| Compound | System | Functional | Remark | Electronic adsorption energy ΔE$_{ads}$, exothermic negative [eV] |
|---|---|---|---|---|
| SiHCl$_{3}$ on the 2×1 reconstructed Si(100) surface terminated by one H per dimer atom | undissociated, 0.85 molecules/nm² | rev-vdW-DF2//r2SCAN+rVV10 | not checked against measurements | -0.30 |